First-principles data

## N on O's site near the interface of amorphous HfO2 on amorphous In3GaZn2O8, 0.5 Å into the amorphous HfO2 from interface 1, at a site bonded to 2 Hf + 1 In + 1 Zn
HISS results
remark: one site in one model; a metastable level in HSE06; includes a wider rearrangement of the stack; the same calculation in HSE06 missed its lab check
(+1/0) charge transition level above the VBM of amorphous In3GaZn2O8: 2.27 eV